First-principles data

crystal; system; functional; remark; result
low-density amorphous InGaZnO4 (5.24 g/cm³); "O atom (neighbours Zn at 1.84 Å (which has 4 O), In at 2.09 Å (5 O), In at 2.14 Å (5 O); 2.79 Å from the defect) at an O vacancy (charge +2; the missing O was bonded to 1 Ga and 3 Zn; nearest metals Zn at 1.8 Å, Ga at 2.0 Å, Zn at 2.8 Å, Zn at 2.8 Å and In at 3.5 Å)"; r²SCAN; "not checked against measurements; a learned potential made the glass; includes a lasting rearrangement of the glass; without the cell's charged background, about 0.2 eV higher per unit of positive charge; with the core hole its sign may differ"; "initial-state O 1s binding-energy shift (relative to its element's mean in the defect-free film) -0.16 eV; initial-state O 1s binding-energy shift (relative to the same atom without the defect) -0.34 eV"
HfCl4 on the fully Si–F terminated Si(111) surface; molecularly adsorbed at 0.87 per nm²; r2SCAN+rVV10; "an idealized termination; at best metastable, as a reacted form is lower in r2SCAN+rVV10"; "deformation energy of the surface 0.01 eV; deformation energy of the adsorbate 0.03 eV; interaction energy of the deformed adsorbate and surface -0.40 eV; nonlocal dispersion term of the adsorption energy -0.28 eV; zero-point energy change on adsorption 0.01 eV; highest harmonic wavenumber of the adsorbate 397 cm-1"
amorphous HfO2 surface bearing 6.7 OH groups per nm²; pentakis(dimethylamido)tantalum adsorbed, in-plane cell area 1.19 nm²; HSE06-D3(BJ)//r2SCAN+rVV10; "not checked against measurements; a lower, reacted state exists; one patch of a glass that a learned potential made"; molecular adsorption energy (negative if bound) -1.42 eV
CH3NC* + O* → CH2NC* + OH* step on the (0001) surface of Ru; -; RPBE//rev-vdW-DF2; not checked against measurements; reaction energy (each species adsorbed separately) 0.75 eV